First-principles data

We ran SG4 on spinel MgGa₂O₄ and found that its arithmetic mean of the Voigt and Reuss shear moduli is 77.17 GPa, its VRH Young's modulus is 202.0 GPa, its elastic tensor component C11 is 235.3 GPa, its elastic tensor component C12 is 146.2 GPa, its elastic tensor component C44 is 111.5 GPa and its Voigt-Reuss-Hill Poisson ratio ν_VRH is 0.309. In the lab, MgGa2O4 (Fd-3m) shows a C11 of 280.2 GPa (spinel, single crystal, 295 K, resonant ultrasound spectroscopy), a C12 of 148.02 GPa (spinel, single crystal, 295 K, resonant ultrasound spectroscopy) and a C44 of 129.87 GPa (spinel, single crystal, 295 K, resonant ultrasound spectroscopy).

We ran PET-OMAD-S (machine-learned potential) on W2AlInO8 (Pmmm) and found that its arithmetic mean of the Voigt and Reuss shear moduli is 78.03 GPa, its VRH Young's modulus is 208.3 GPa, its highest phonon frequency at q = 0 for the cell used in the calculation is 776.9 1/cm, its Voigt-Reuss-Hill Poisson ratio ν_VRH is 0.335, its longitudinal sound speed in the polycrystalline material is 6.312 km/s and its shear sound speed (polycrystalline) is 3.146 km/s.

We ran SevenNet-l3i5 (machine-learned potential) on tetragonal TaNO (I4₁md) and found that its arithmetic mean of the Voigt and Reuss shear moduli is 55.04 GPa, its VRH Young's modulus is 152.0 GPa, its elastic tensor component C11 is 434.7 GPa, its elastic tensor component C12 is 130.7 GPa, its elastic tensor component C13 is 161.4 GPa and its elastic tensor component C33 is 225.7 GPa.

We ran SevenNet-0 (machine-learned potential) on monoclinic RuIr₃Co (C2/m) and found that its arithmetic mean of the Voigt and Reuss shear moduli is 69.79 GPa, its VRH Young's modulus is 195.4 GPa, its Voigt-Reuss-Hill Poisson ratio ν_VRH is 0.400, its longitudinal sound speed in the polycrystalline material is 4.840 km/s, its shear sound speed (polycrystalline) is 1.978 km/s and its elastic Debye temperature θD is 278.5 K.

We ran PET-OMat-S (machine-learned potential) on monoclinic Mn₂Al₅Cd₇ (C2) (remark: doubtful: the cells may differ in a second way, such as a distortion that only some of them made, so their differences needn't come from the stated change) and found that its arithmetic mean of the Voigt and Reuss shear moduli is 10.80 GPa and its VRH Young's modulus is 30.37 GPa.

When monoclinic Sb₆TeSe₃ (Pm) is calculated with PET-MAD-S 1.6 (machine-learned potential), the arithmetic mean of the Voigt and Reuss shear moduli is 17.01 GPa, the VRH Young's modulus is 45.16 GPa, the highest phonon frequency at q = 0 for the cell used in the calculation is 168.9 1/cm, the Voigt-Reuss-Hill Poisson ratio ν_VRH is 0.327, the longitudinal sound speed in the polycrystalline material is 3.257 km/s and the shear sound speed (polycrystalline) is 1.650 km/s.

We ran PET-OMat-S (machine-learned potential) on triclinic Li₂AlGaTeSe₃ (P1) and found that its arithmetic mean of the Voigt and Reuss shear moduli is 17.14 GPa, its VRH Young's modulus is 43.90 GPa, its highest phonon frequency at q = 0 for the cell used in the calculation is 365.9 1/cm, its energy relative to the composition-weighted average of Li₂AlGaTe₄ and Li₂AlGaSe₄ in their Pc forms is 8.150 meV per atom, its Voigt-Reuss-Hill Poisson ratio ν_VRH is 0.281 and its longitudinal sound speed in the polycrystalline material is 3.811 km/s.

We ran SevenNet-0 (machine-learned potential) on tetragonal Pd₃Cu₂ (P4/mmm) and found that its arithmetic mean of the Voigt and Reuss shear moduli is 34.97 GPa, its VRH Young's modulus is 97.74 GPa, its elastic tensor component C11 is 195.6 GPa, its elastic tensor component C12 is 135.0 GPa, its elastic tensor component C13 is 152.8 GPa and its elastic tensor component C33 is 162.1 GPa.

We ran MEAM (force field) on monoclinic Pd₃Ni₂ (C2/c) and found that its arithmetic mean of the Voigt and Reuss shear moduli is 56.25 GPa, its VRH Young's modulus is 153.5 GPa, its Voigt-Reuss-Hill Poisson ratio ν_VRH is 0.365, its longitudinal sound speed in the polycrystalline material is 4.954 km/s, its shear sound speed (polycrystalline) is 2.285 km/s and its elastic Debye temperature θD is 322.2 K.

When rhombohedral K₂InTiCl₆ (R3̄) is calculated with MACE-MPA-0 (machine-learned potential), the arithmetic mean of the Voigt and Reuss shear moduli is 5.66 GPa, the VRH Young's modulus is 15.38 GPa, the elastic tensor component C11 is 32.58 GPa, the elastic tensor component C12 is 18.10 GPa, the elastic tensor component C13 is 12.17 GPa and the elastic tensor component C33 is 20.55 GPa.

When orthorhombic NaScP₂S₆ (Fdd2) is calculated with PET-OMat-S (machine-learned potential), the arithmetic mean of the Voigt and Reuss shear moduli is 8.96 GPa, the VRH Young's modulus is 22.44 GPa and the Voigt-Reuss-Hill Poisson ratio ν_VRH is 0.252.

When ZrNbPd12Sb2 (I4/mmm) is calculated with PET-MAD-S 1.6 (machine-learned potential), the arithmetic mean of the Voigt and Reuss shear moduli is 50.44 GPa, the VRH Young's modulus is 135.3 GPa, the highest phonon frequency at q = 0 for the cell used in the calculation is 178.0 1/cm, the energy relative to the composition-weighted average of ZrPd₆Sb and NbPd₆Sb in their P4/mmm forms is -2.051 meV per atom, the Voigt-Reuss-Hill Poisson ratio ν_VRH is 0.342 and the longitudinal sound speed in the polycrystalline material is 4.362 km/s.

When triclinic KNa₂YBr₃Cl₃ (P1) is calculated with PET-MAD-S 1.6 (machine-learned potential), the arithmetic mean of the Voigt and Reuss shear moduli is 6.42 GPa, the VRH Young's modulus is 17.11 GPa, the highest phonon frequency at q = 0 for the cell used in the calculation is 255.1 1/cm, the energy relative to the composition-weighted average of KNa₂YCl₆ and KNa₂YBr₆ in their R3 forms is 0.903 meV per atom, the Voigt-Reuss-Hill Poisson ratio ν_VRH is 0.332 and the longitudinal sound speed in the polycrystalline material is 3.021 km/s.

When AcHO2 (P21/m) is calculated with PBEsol, the arithmetic mean of the Voigt and Reuss shear moduli is 33.02 GPa, the VRH Young's modulus is 87.02 GPa, the Voigt-Reuss-Hill Poisson ratio ν_VRH is 0.318, the longitudinal sound speed in the polycrystalline material is 4.082 km/s and the shear sound speed (polycrystalline) is 2.109 km/s.

We ran PET-OMat-S (machine-learned potential) on NpSb (Fm-3m) and found that its arithmetic mean of the Voigt and Reuss shear moduli is 24.55 GPa, its VRH Young's modulus is 64.18 GPa, its elastic tensor component C11 is 156.2 GPa, its elastic tensor component C12 is 5.23 GPa, its elastic tensor component C44 is 8.81 GPa and its Voigt-Reuss-Hill Poisson ratio ν_VRH is 0.307.

We ran PBEsol on Hg4ZnS5 (I-4m2) and found that its arithmetic mean of the Voigt and Reuss shear moduli is 18.04 GPa, its VRH Young's modulus is 49.48 GPa, its elastic tensor component C11 is 92.96 GPa, its elastic tensor component C12 is 40.26 GPa, its elastic tensor component C13 is 58.02 GPa and its elastic tensor component C33 is 79.75 GPa.

We ran PET-OMAD-S (machine-learned potential) on rhombohedral Rh₄As₄Te₃Se (R3) and found that its arithmetic mean of the Voigt and Reuss shear moduli is 68.20 GPa, its VRH Young's modulus is 173.6 GPa, its highest phonon frequency at q = 0 for the cell used in the calculation is 252.8 1/cm, its energy relative to the composition-weighted average of RhAsTe and RhAsSe in their P213 forms is 16.08 meV per atom, its Voigt-Reuss-Hill Poisson ratio ν_VRH is 0.272 and its longitudinal sound speed in the polycrystalline material is 5.052 km/s.

When monoclinic Cu₄MnTe₂Se₂ (C2) is calculated with PET-OMat-S (machine-learned potential), the arithmetic mean of the Voigt and Reuss shear moduli is 18.22 GPa, the VRH Young's modulus is 49.26 GPa, the highest phonon frequency at q = 0 for the cell used in the calculation is 224.6 1/cm, the energy relative to the composition-weighted average of Cu₄MnSe₄ and Cu₄MnTe₄ in their I4̄2m forms is 4.136 meV per atom, the Voigt-Reuss-Hill Poisson ratio ν_VRH is 0.352 and the longitudinal sound speed in the polycrystalline material is 3.599 km/s.

We ran MACE-MPA-0 (machine-learned potential) on hexagonal BaAuO₂ (P6₃/mmc) and found that its arithmetic mean of the Voigt and Reuss shear moduli is 12.77 GPa, its VRH Young's modulus is 34.71 GPa, its elastic tensor component C11 is 56.84 GPa, its elastic tensor component C12 is 24.50 GPa, its elastic tensor component C13 is 31.52 GPa and its elastic tensor component C33 is 96.31 GPa.

When orthorhombic MnFeCo₄Ni₄ (Pmm2) is calculated with SevenNet-0 (machine-learned potential), the arithmetic mean of the Voigt and Reuss shear moduli is 64.35 GPa, the VRH Young's modulus is 168.9 GPa, the highest phonon frequency at q = 0 for the cell used in the calculation is 280.4 1/cm, the energy relative to the composition-weighted average of MnFe₅Ni₄ and MnCo₅Ni₄ in their Pmmm forms is 24.27 meV per atom, the Voigt-Reuss-Hill Poisson ratio ν_VRH is 0.312 and the longitudinal sound speed in the polycrystalline material is 5.124 km/s.

When monoclinic TiTa₂Se₄ (C2/m) is calculated with PET-OMat-S (machine-learned potential), the arithmetic mean of the Voigt and Reuss shear moduli is 54.49 GPa, the VRH Young's modulus is 135.9 GPa, the Voigt-Reuss-Hill Poisson ratio ν_VRH is 0.247, the longitudinal sound speed in the polycrystalline material is 4.317 km/s, the shear sound speed (polycrystalline) is 2.502 km/s and the elastic Debye temperature θD is 305.7 K.

When monoclinic AgCdInSe₃ (Cm) is calculated with MACE-MPA-0+D3(BJ) (machine-learned potential), the arithmetic mean of the Voigt and Reuss shear moduli is 9.82 GPa, the VRH Young's modulus is 27.51 GPa, the Voigt-Reuss-Hill Poisson ratio ν_VRH is 0.401, the longitudinal sound speed in the polycrystalline material is 3.252 km/s, the shear sound speed (polycrystalline) is 1.323 km/s and the elastic Debye temperature θD is 146.5 K.

When monoclinic Mg₂Zn₄Se₄TeS (Cm) is calculated with MACE-MPA-0 (machine-learned potential), the arithmetic mean of the Voigt and Reuss shear moduli is 21.23 GPa, the VRH Young's modulus is 55.81 GPa, the highest phonon frequency at q = 0 for the cell used in the calculation is 309.6 1/cm, the energy relative to the composition-weighted average of MgZn₂Se₂Te and MgZn₂Se₂S in their Imm2 forms is 8.524 meV per atom, the Voigt-Reuss-Hill Poisson ratio ν_VRH is 0.315 and the longitudinal sound speed in the polycrystalline material is 4.264 km/s.

We ran PET-MAD-S 1.6 (machine-learned potential) on tetragonal Sr₃YZn₄ (P4/mmm) and found that its arithmetic mean of the Voigt and Reuss shear moduli is 22.38 GPa, its VRH Young's modulus is 54.88 GPa, its elastic tensor component C11 is 56.70 GPa, its elastic tensor component C12 is 20.82 GPa, its elastic tensor component C13 is 21.49 GPa and its elastic tensor component C33 is 60.00 GPa.

We ran PET-OMat-S+D3(BJ) (machine-learned potential) on orthorhombic ScNbPt₂Sn₂ (Pmn2₁) and found that its arithmetic mean of the Voigt and Reuss shear moduli is 57.60 GPa, its VRH Young's modulus is 151.9 GPa, its Voigt-Reuss-Hill Poisson ratio ν_VRH is 0.319, its longitudinal sound speed in the polycrystalline material is 4.594 km/s, its shear sound speed (polycrystalline) is 2.369 km/s and its elastic Debye temperature θD is 287.9 K.

We ran PBEsol on monoclinic Ba₂GeBi₂ (C2/m) and found that its arithmetic mean of the Voigt and Reuss shear moduli is 13.61 GPa, its VRH Young's modulus is 35.76 GPa, its Voigt-Reuss-Hill Poisson ratio ν_VRH is 0.313, its longitudinal sound speed in the polycrystalline material is 2.655 km/s, its shear sound speed (polycrystalline) is 1.384 km/s and its elastic Debye temperature θD is 139.9 K.

When orthorhombic Cd₃ZnTe₄ (Pmc2₁) is calculated with bond-order (force field), the arithmetic mean of the Voigt and Reuss shear moduli is 18.53 GPa, the VRH Young's modulus is 48.33 GPa, the Voigt-Reuss-Hill Poisson ratio ν_VRH is 0.304, the longitudinal sound speed in the polycrystalline material is 3.347 km/s, the shear sound speed (polycrystalline) is 1.776 km/s and the elastic Debye temperature θD is 185.6 K.

We ran PET-OMAD-S (machine-learned potential) on Mg6Ir2Rh (P-3m1) and found that its arithmetic mean of the Voigt and Reuss shear moduli is 45.66 GPa, its VRH Young's modulus is 117.2 GPa, its elastic tensor component C11 is 174.4 GPa, its elastic tensor component C12 is 72.85 GPa, its elastic tensor component C13 is 38.92 GPa and its elastic tensor component C33 is 166.1 GPa.

We ran PET-OMat-S (machine-learned potential) on orthorhombic MgZn₃Se₂Te₂ (Cmm2) and found that its arithmetic mean of the Voigt and Reuss shear moduli is 20.63 GPa, its VRH Young's modulus is 53.68 GPa, its Voigt-Reuss-Hill Poisson ratio ν_VRH is 0.301, its longitudinal sound speed in the polycrystalline material is 3.893 km/s, its shear sound speed (polycrystalline) is 2.078 km/s and its elastic Debye temperature θD is 228.9 K.

When tetragonal Zr₂AuZn (P4/mmm) is calculated with PET-MAD-S 1.6 (machine-learned potential), the arithmetic mean of the Voigt and Reuss shear moduli is 26.88 GPa, the VRH Young's modulus is 74.42 GPa, the elastic tensor component C11 is 119.6 GPa, the elastic tensor component C12 is 98.23 GPa, the elastic tensor component C13 is 101.0 GPa and the elastic tensor component C33 is 129.5 GPa.

We ran SevenNet-0 (machine-learned potential) on cubic Y₆Al₂O (Fm3̄m) and found that its arithmetic mean of the Voigt and Reuss shear moduli is 12.67 GPa, its VRH Young's modulus is 35.19 GPa, its elastic tensor component C11 is 69.10 GPa, its elastic tensor component C12 is 44.86 GPa, its elastic tensor component C44 is 13.04 GPa and its Voigt-Reuss-Hill Poisson ratio ν_VRH is 0.389.

When CsMnInCl6 (P312) is calculated with PBEsol, the arithmetic mean of the Voigt and Reuss shear moduli is 6.85 GPa, the VRH Young's modulus is 18.17 GPa, the elastic tensor component C11 is 33.57 GPa, the elastic tensor component C12 is 15.83 GPa, the elastic tensor component C13 is 11.51 GPa and the elastic tensor component C33 is 19.64 GPa.